β-Si3N4(10-10) with surface densities of 4.5 nm⁻² for NH2 and 4.5 nm⁻² for NH, band of the wag of NH2 bonded to Si (the higher in wavenumber of 2 such; one mode per cell) at the reacting site after the step N-H* + HfCl4 → N-HfCl3* + HCl, 1.3 nm² surface cell
functional: PBEsol
remark: not checked against measurements; the product may have lower forms; rough, from few k-points
sum of the two in-plane components of the infrared intensity per cell: 290 km/mol

alpha-cristobalite SiO2 (101) surface carrying 4.9 × 10¹⁴ single silanols/cm², band of the antisymmetric Mo-Cl stretch of Cl bonded to Mo (one mode per cell) at the reacting site before the step O-MoCl4* + N2H4 → O-MoCl3(NHNH2)* + HCl (earlier: MoCl5 binds at O-H and loses Cl as HCl), 1.6 nm² surface cell
functional: PBEsol
remark: not checked against measurements
surface-normal component of the infrared intensity per cell: 0.3 km/mol

amorphous HfO2 with a surface OH density of 6.7 nm⁻², band of the bend of OH bonded to two Hf (the highest in wavenumber of 4 such; one mode per cell) at the reacting site after the step O-H* + MoO2Cl2 → O-MoO2Cl* + HCl, 1.2 nm² surface cell
functional: r²SCAN+rVV10
remark: not checked against measurements; one small patch, and a learned potential made the glass; the product may have lower forms
surface-normal component of the infrared intensity per cell: 14 km/mol

amorphous InGaZnO4 with a surface OH density of 6.9 nm⁻², band of the bend of OH bonded to Ga and In (one mode per cell) at the reacting site after the step O-H* + Si2Cl6 → O-Si(SiCl3)Cl2* + HCl (SiCl3 = trichlorosilyl), 1.2 nm² surface cell
functional: rev-vdW-DF2
remark: not checked against measurements; one small patch, and a learned potential made the glass; the product may have lower forms
surface-normal component of the infrared intensity per cell: 1.1 km/mol

bare Si(001)-2×1, band of the bend of SiH bonded to C and two Si (mixed with the antisymmetric Si-C stretch of C bonded to four Si; skeletal bend at C bonded to four Si; the lower in wavenumber of 2 such; one mode per cell) at the reacting site after the step SiH2Cl2(g) → SiHCl2* + H* (at the two atoms of one dimer (bare Si and bare C)), 2.4 nm² surface cell
functional: PBEsol
remark: not checked against measurements; the product may have lower forms; less sure, as it couples to atoms that were held
surface-normal component of the infrared intensity per cell: 0.0 km/mol

clean Ru(0001), band of the in-plane vibration of H bonded to three Ru (mixed with the up-and-down vibration of H bonded to three Ru; the higher in wavenumber of 2 such; one mode per cell) at the reacting site after the step BH3 → BH2* + H*, 1.0 nm² surface cell
functional: PBEsol
remark: not checked against measurements; the product may have lower forms
surface-normal component of the infrared intensity per cell: 0.2 km/mol

bare Ge(001)-2×1, band of the bend of GeH bonded to B and two Ge (mixed with the rock of BH2 bonded to two Ge; the higher in wavenumber of 2 such; one mode per cell) at the reacting site after the step BH3(g) → BH2* + H* (at the two atoms of one dimer (bare Ge and bare Ge)), 2.6 nm² surface cell
functional: PBEsol
remark: not checked against measurements; other bonds also changed, which the equation doesn't show; the product may have lower forms; rough, from few k-points
sum of the two in-plane components of the infrared intensity per cell: 160 km/mol

clean Mo(110), band of the antisymmetric deformation of CH3 bonded to Ga and Mo (the higher in wavenumber of 2 such; one mode per cell) at the reacting site after the step GaMe3 → GaMe2* + Me*, 1.1 nm² surface cell
functional: PBEsol
remark: not checked against measurements; the product may have lower forms
surface-normal component of the infrared intensity per cell: 2.2 km/mol